YCu$_{2}$Al (R$\bar{3}$m) by r²SCAN => V$_{zz}$ at the Y nucleus -1.97 ×10²¹ V/m², electric field gradient asymmetry η at the yttrium nucleus 0.00, V$_{zz}$ at the Cu nucleus 5.73 ×10²¹ V/m², electric field gradient asymmetry η at the copper nucleus 0.00, Cu NQCC (absolute value) 30.5 MHz, highest nuclear quadrupole resonance frequency of copper 15.2 MHz
YAu$_{2}$In$_{3}$ (Pmc2$_{1}$) by r²SCAN => V$_{zz}$ at the Y nucleus 3.99 ×10²¹ V/m², electric field gradient asymmetry η at the yttrium nucleus 0.37
CuGaCl4 (P-42c) by r²SCAN => V$_{zz}$ at the Cu nucleus -0.61 ×10²¹ V/m², electric field gradient asymmetry η at the copper nucleus 0.00, Cu NQCC (absolute value) 3.24 MHz, highest nuclear quadrupole resonance frequency of copper 1.62 MHz, V$_{zz}$ at the Ga nucleus -0.30 ×10²¹ V/m², electric field gradient asymmetry η at the gallium nucleus 0.79
SrLaPdAu (Amm2) by r²SCAN => V$_{zz}$ at the Sr nucleus -2.18 ×10²¹ V/m², electric field gradient asymmetry η at the strontium nucleus 0.05, Sr NQCC (absolute value) 16.1 MHz, highest nuclear quadrupole resonance frequency of strontium 2.68 MHz, V$_{zz}$ at the La nucleus -3.03 ×10²¹ V/m², electric field gradient asymmetry η at the lanthanum nucleus 0.74
Pu2HBr3 (C2/m) by r2SCAN+U => V$_{zz}$ at the H nucleus 0.03 ×10²¹ V/m²
CsAgRu$_{2}$O$_{8}$ (R$\bar{3}$) by r²SCAN => V$_{zz}$ at the Ru nucleus 4.02 ×10²¹ V/m², electric field gradient asymmetry η at the ruthenium nucleus 0.00, Ru NQCC (absolute value) 44.8 MHz, highest nuclear quadrupole resonance frequency of ruthenium 13.4 MHz
Sc$_{3}$Zr (P$\bar{6}$m2) by r²SCAN => V$_{zz}$ at the Zr nucleus 7.58 ×10²¹ V/m², electric field gradient asymmetry η at the zirconium nucleus 0.00, Zr NQCC (absolute value) 32.3 MHz, highest nuclear quadrupole resonance frequency of zirconium 9.68 MHz
KAgPaSe$_{4}$ (P2$_{1}$/m) by r2SCAN+rVV10 => V$_{zz}$ at the K nucleus 1.24 ×10²¹ V/m², electric field gradient asymmetry η at the potassium nucleus 0.56, K NQCC (absolute value) 1.80 MHz, highest nuclear quadrupole resonance frequency of potassium 0.946 MHz, V$_{zz}$ at the Ag nucleus -9.59 ×10²¹ V/m², electric field gradient asymmetry η at the silver nucleus 0.35
SrTe$_{3}$ (Pnma) by r2SCAN+rVV10 => V$_{zz}$ at the Sr nucleus 2.07 ×10²¹ V/m², electric field gradient asymmetry η at the strontium nucleus 0.62, Sr NQCC (absolute value) 15.2 MHz, highest nuclear quadrupole resonance frequency of strontium 2.46 MHz
Y2Co (Pnma) by r²SCAN => V$_{zz}$ at the Co nucleus -4.20 ×10²¹ V/m², electric field gradient asymmetry η at the cobalt nucleus 0.17, Co NQCC (absolute value) 42.7 MHz, highest nuclear quadrupole resonance frequency of cobalt 9.12 MHz
SrAsS$_{3}$ (P2$_{1}$/c) by r2SCAN+rVV10 => V$_{zz}$ at the Sr nucleus -2.62 ×10²¹ V/m², electric field gradient asymmetry η at the strontium nucleus 0.14, Sr NQCC (absolute value) 19.3 MHz, highest nuclear quadrupole resonance frequency of strontium 3.21 MHz, V$_{zz}$ at the As nucleus 1.32 ×10²¹ V/m², electric field gradient asymmetry η at the arsenic nucleus 0.73
Sm$_{3}$(BO$_{3}$)S$_{3}$ (P$\bar{1}$) by r²SCAN => V$_{zz}$ at the B nucleus 2.72 ×10²¹ V/m², electric field gradient asymmetry η at the boron nucleus 0.04, B NQCC (absolute value) 2.67 MHz, highest nuclear quadrupole resonance frequency of boron 1.33 MHz
Na$_{2}$CuF$_{6}$ (P2$_{1}$/c) by r²SCAN => V$_{zz}$ at the Na nucleus -0.32 ×10²¹ V/m², electric field gradient asymmetry η at the sodium nucleus 0.67, Na NQCC (absolute value) 0.809 MHz, highest nuclear quadrupole resonance frequency of sodium 0.434 MHz, V$_{zz}$ at the Cu nucleus -12.4 ×10²¹ V/m², electric field gradient asymmetry η at the copper nucleus 0.64
K2Co3S4 (Fmmm) by r²SCAN => V$_{zz}$ at the K nucleus -1.10 ×10²¹ V/m², electric field gradient asymmetry η at the potassium nucleus 0.08, K NQCC (absolute value) 1.61 MHz, highest nuclear quadrupole resonance frequency of potassium 0.805 MHz, V$_{zz}$ at the S nucleus -4.29 ×10²¹ V/m², electric field gradient asymmetry η at the sulfur nucleus 0.09
CaZnMn3Si5O15 (P-1) by r2SCAN+U => V$_{zz}$ at the Ca nucleus -3.01 ×10²¹ V/m², electric field gradient asymmetry η at the calcium nucleus 0.58, Ca NQCC (absolute value) 2.97 MHz, highest nuclear quadrupole resonance frequency of calcium 0.613 MHz, V$_{zz}$ at the Zn nucleus 9.12 ×10²¹ V/m², electric field gradient asymmetry η at the zinc nucleus 0.49
ordered NaI$_{0.8}$Br$_{0.2}$ (I4/mmm) by r2SCAN+rVV10 => V$_{zz}$ at the Br nucleus -0.36 ×10²¹ V/m², electric field gradient asymmetry η at the bromine nucleus 0.00, Br NQCC (absolute value) 2.65 MHz, highest nuclear quadrupole resonance frequency of bromine 1.33 MHz
Y$_{2}$TiZnAs$_{2}$O$_{2}$ (P$\bar{4}$m2) by r²SCAN => V$_{zz}$ at the Y nucleus 6.94 ×10²¹ V/m², electric field gradient asymmetry η at the yttrium nucleus 0.01, V$_{zz}$ at the Ti nucleus -0.43 ×10²¹ V/m², electric field gradient asymmetry η at the titanium nucleus 0.86, Ti NQCC (absolute value) 2.57 MHz, highest nuclear quadrupole resonance frequency of titanium 0.506 MHz
Ba$_{3}$Ag$_{4}$In$_{2}$ (C2/m) by r²SCAN => V$_{zz}$ at the In nucleus 8.88 ×10²¹ V/m², electric field gradient asymmetry η at the indium nucleus 0.40, In NQCC (absolute value) 166 MHz, highest nuclear quadrupole resonance frequency of indium 27.3 MHz
LaMg$_{3}$Zn$_{3}$ (P6$_{3}$/m) by r²SCAN => V$_{zz}$ at the La nucleus -7.32 ×10²¹ V/m², electric field gradient asymmetry η at the lanthanum nucleus 0.00, La NQCC (absolute value) 36.5 MHz, highest nuclear quadrupole resonance frequency of lanthanum 7.81 MHz, V$_{zz}$ at the Mg nucleus -0.58 ×10²¹ V/m², electric field gradient asymmetry η at the magnesium nucleus 0.56
TlHgScBr$_{6}$ (P312) by r2SCAN+rVV10 => V$_{zz}$ at the Br nucleus -16.2 ×10²¹ V/m², electric field gradient asymmetry η at the bromine nucleus 0.42, Br NQCC (absolute value) 121 MHz, highest nuclear quadrupole resonance frequency of bromine 62.0 MHz
Sm5Ru2 (C2/c) by r²SCAN => V$_{zz}$ at the Ru nucleus 5.69 ×10²¹ V/m², electric field gradient asymmetry η at the ruthenium nucleus 0.77, Ru NQCC (absolute value) 63.3 MHz, highest nuclear quadrupole resonance frequency of ruthenium 17.4 MHz
Rh$_{2}$ZrSi (Cmcm) by r²SCAN => V$_{zz}$ at the Rh nucleus 6.91 ×10²¹ V/m², electric field gradient asymmetry η at the rhodium nucleus 0.39, V$_{zz}$ at the Zr nucleus 3.80 ×10²¹ V/m², electric field gradient asymmetry η at the zirconium nucleus 0.80, Zr NQCC (absolute value) 16.2 MHz, highest nuclear quadrupole resonance frequency of zirconium 4.42 MHz
Co$_{3}$AlSi$_{5}$ (C2/c) by r²SCAN => V$_{zz}$ at the Al nucleus -0.10 ×10²¹ V/m², electric field gradient asymmetry η at the aluminum nucleus 0.32, Al NQCC (absolute value) 0.355 MHz, highest nuclear quadrupole resonance frequency of aluminum 0.104 MHz
Zn2Co3O8 (P63mc) by r2SCAN+U => V$_{zz}$ at the Co nucleus -12.5 ×10²¹ V/m², electric field gradient asymmetry η at the cobalt nucleus 0.03, Co NQCC (absolute value) 127 MHz, highest nuclear quadrupole resonance frequency of cobalt 27.3 MHz